Calculated properties

When In2NiSr (space group Cmcm) is calculated with r2SCAN, the bulk modulus is 52 GPa. We ran r2SCAN+rVV10 on mercuric bromide (HgBr2) (space group Cmc21) and found that its bulk modulus is 12 GPa.